First-principles data

optB88-vdW on rev-vdW-DF2 geometries gives an ordered monolayer of the thiol C12H10S (R-SH → RS* + ½ H2, R = biphenyl-4-yl) on clean RuAl(110) (2-molecule cell, 3.19 molecules/nm²) (remark: this kind of calculation missed its lab check; r2SCAN+rVV10's magnetism here may be an artefact; such changes were mostly too negative; noisy by about 0.05 eV; a ring has leant over, and binds through its carbons) a work function difference (coated minus uncoated) of -1.11 eV.
r²SCAN+rVV10 on rev-vdW-DF2 geometries gives an ordered monolayer of the carboxylic acid C13H23F3O2 (R-COOH → RCOO* + H*, R = 12,12,12-trifluorododecyl, H* on a surface anion) on clean rutile TiO2(110) slab (2-molecule cell, 3.49 molecules/nm²) (remark: this kind of calculation missed its lab check; sensitive to the slab's thickness; such changes were mostly too negative) a coating-induced work function change Δφ from the vacuum level shift under flat-band conditions of -0.64 eV.